Computed values

formula  system  functional  remark  result
Si substituting for Ti at the (131) twin boundary in C54 TiSi2  one antisite atom per 0.73 nm², with a the shortest axis and c the longest  r2SCAN meta-GGA  not checked against measurements  Rice-Wang change in the work of separation per antisite atom (negative if embrittling) (antisite atom left where the cleavage finds it) -0.46 eV; change in the work of separation per area (antisite atom left where the cleavage finds it) -0.10 J/m²; free-surface segregation energy from a substitutional site in bulk TiSi2 (negative if bound) (antisite atom left where the cleavage finds it) -1.68 eV
the aqueous cleavage of the Si-O bond of Si(OSiH3)2(OH)-OSiH3 (a cluster model of SiO2) by water (helped by ethylenediamine)  3 further explicit waters, etchant at 1 mol/L, an alternative to the lowest path found, associative path  r2SCAN-D4/SMD//B3LYP-D4  this method missed its lab check  Gibbs energy barrier at 25 °C (largest rise from the reactants or any minimum reached first) 43.5 kJ/mol